Computed values

According to LAK on r²SCAN geometries, a Ga atom (bonded to 5 O at 1.86 to 2.15 Å) in a-In–Ga–Zn–O with cation ratio In:Ga:Zn = 1:4:1 (defect-free, quenched sample 4) (remark: such values missed their lab check; a learned potential made the glass) has a NQCC C_Q for Ga-71 of 20.4 MHz.